DFT results

rock-salt SrO, temperature: 300 by DFT-PBEsol → κL in the highest-conductivity direction (BTE, PBEsol, 300 K) 11.51 W/(m·K), PBEsol-BTE mean phonon thermal conductivity at 300 K neglecting phonon-isotope scattering 11.54 W/(m·K), relative contribution of four-phonon processes to the scattering of heat-carrying modes at 300 K, from the Boltzmann transport equation with the PBEsol functional 13.2 %, MFP above which phonons contribute half of κL at 300 K from the Boltzmann transport equation with PBEsol 81.6 nm, lattice thermal conductivity along the a axis at 300 K from the Boltzmann transport equation with the PBEsol functional 11.51 W/(m·K), lattice thermal conductivity along the b axis at 300 K from the Boltzmann transport equation with PBEsol 11.51 W/(m·K); vs experiment: thermal conductivity = 12 W/(m K) (rocksalt, 298 K)
LaGaTe2 (P21/m) by AMSET (on HSE06's bands) → photodiode electron mobility μn 55.1 cm²/Vs, photodiode hole mobility μh 115.4 cm²/Vs
Y2AgZn16 (0001) (R3m) by DFT (r2SCAN) → surface formation energy 1.15 J m⁻²
NiVTe2 (P-3m1) by r2SCAN+rVV10 → formation energy from the elements -0.32 eV atom⁻¹
TlIn5S6 (P21/m) by hybrid DFT (HSE06) → smallest HSE06 direct gap between the first and second conduction bands near the band edge (up to 5 eV) 0.26 eV
NdCd4O(BO3)3 (010) (Cm) by DFT (r2SCAN) → surface formation energy 1.31 J m⁻²
Na4SiO4 (P-1) by a photodiode's simulation (drift-diffusion, with HSE06's gap and AMSET on r2SCAN's bands) → QE (λ = 248 nm) 0.00 %
Ba3ZnGa (Cmcm) by linear response in r2SCAN → electron-phonon coupling parameter λel-ph 0.36
Zr3Te2 (I4/mmm) by DFT (r2SCAN) → principal plasma energy ratio ħω_p,mid/ħω_p,max 1, fraction of incident solar radiation absorbed by a flat surface 58 %, T_vis (daylight, 10 nm thick film) 33 %, plasmonic quality factor −ε1/ε2 at 633 nm 0.00, reflectance at 633 nm 37 %, reflectance difference between polarizations at 633 nm 0 points
Li2Ti4O9 (C2/m) by r2SCANh → average volume per atom 12.3 A^3/atom
YZnGe (P63/mmc) by DFT (r2SCAN) → magnetization M 0.00 μB per atom
Zr10NiSnSb4 (411) (I422), without spin polarization by DFT (r2SCAN) → surface formation energy 1.55 J m⁻²
Co2ZnSi (001) (P4/mmm) by DFT (r2SCAN) → E_vac − EF 4.31 eV
LiCd2InSe4 (Cm) by DFT (r2SCAN) → formation energy from the elements -0.89 eV atom⁻¹
BiInS2 (P21/m) by r2SCAN+rVV10 (remark: only rough, in a semimetal) → principal plasma energy ratio ħω_p,mid/ħω_p,max 0.95
monoclinic LaTaO4 (P21/c) by r2SCAN with the gap of HSE06, with independent particles → highest principal refractive index n_max (633 nm) 2.15